DFT results

DFT (PBEsol) gives Cr on the In site in cubic indium phosphide [F-43m] (charge state 0, 3 unpaired spins) (remark: its small supercell probably lowers the symmetry; rough, as its electronic state depends on the k-points) a distance from Cr to P (the 4 nearest P) of 2.34 Å.